Computed values

| Crystal | Space group | Functional | Volume [Å^3/atom] |
|---|---|---|---|
| BaPtIn3 | I4mm | PET-OMat-S (machine-learned potential) | 28 |
| Ti2Rh | I4/mmm | PBEsol | 15 |
| ordered Al$_{0.25}$In$_{0.75}$N | Amm2 | PET-MAD-S 1.6 (machine-learned potential) | 15 |
| ScPS$_{4}$ (scandium thiophosphate) | P$\bar{1}$ | r2SCAN+D3(BJ) | 22 |
| Rb$_{2}$TeAt$_{6}$ | I4/m | PBEsol | 44 |
| MgSc$_{5}$CuNi$_{5}$ | Cm | PET-OMat-S (machine-learned potential) | 16 |
| Y$_{3}$PdAg$_{2}$ | P4/mmm | r2SCAN | 23 |
| Y$_{2}$RhPd | I4/mmm | PET-MAD-S 1.6 (machine-learned potential) | 21 |